Computed values

DFT-r2SCAN run on Ga3Ni2Ba2 (C2/m) finished: R(450 nm) = 44 %, R(550 nm) = 51 %, R(633 nm) = 51 %, R(650 nm) = 51 %
DFT-r2SCAN run on Al3Ni2Y (P6/mmm) finished: R(450 nm) = 41 %, R(550 nm) = 51 %, R(633 nm) = 47 %, R(650 nm) = 47 %
DFT-r2SCAN run on Ni2Ca3Ge3 (Cmcm) finished: R(450 nm) = 43 %, R(550 nm) = 46 %, R(633 nm) = 52 %, R(650 nm) = 52 %
DFT-r2SCAN run on Sn4GaPd3Sr2 (P-4m2) finished: R(450 nm) = 44 %, R(550 nm) = 58 %, R(633 nm) = 63 %, R(650 nm) = 63 %
DFT-r2SCAN run on Fe5Ca2B4 (Fmmm) finished: R(450 nm) = 41 %, R(550 nm) = 44 %, R(633 nm) = 44 %, R(650 nm) = 44 %
DFT-r2SCAN run on LaPt2Si3 (I4/mmm) finished: R(450 nm) = 46 %, R(550 nm) = 42 %, R(633 nm) = 42 %, R(650 nm) = 42 %
DFT-r2SCAN run on CaMg2Al2 (I4/mmm) finished: R(450 nm) = 57 %, R(550 nm) = 55 %, R(633 nm) = 66 %, R(650 nm) = 68 %
DFT-r2SCAN run on Al2Y3 (P4/mbm) finished: R(450 nm) = 36 %, R(550 nm) = 42 %, R(633 nm) = 57 %, R(650 nm) = 59 %
DFT-r2SCAN run on RhMo2Ti2 (I4/mmm) finished: R(450 nm) = 58 %, R(550 nm) = 61 %, R(633 nm) = 61 %, R(650 nm) = 61 %
DFT-r2SCAN run on Zn4Sc3Ge4 (C2/m) finished: R(450 nm) = 55 %, R(550 nm) = 54 %, R(633 nm) = 52 %, R(650 nm) = 53 %
DFT-r2SCAN run on ordered Hf1.5Zr0.5Ag (P4mm) finished: R(450 nm) = 56 %, R(550 nm) = 51 %, R(633 nm) = 53 %, R(650 nm) = 54 %
DFT-r2SCAN run on Al2In4Ca3 (C2/m) finished: R(450 nm) = 57 %, R(550 nm) = 61 %, R(633 nm) = 61 %, R(650 nm) = 61 %